Simulation summary

| Compound | Symmetry | System | Theory | Remark | Result |
|---|---|---|---|---|---|
| LiTaN2 | I-42d | - | revTPSS | doubtful | hole mass (harmonic mean over directions) 1.597 m_e |
| Hf2Ti2Ru | R-3m | on the lattice of Ti2Nb2Ru | r²SCAN | - | lowest optical phonon at the zone centre (negative if imaginary) 119.7 cm⁻¹ |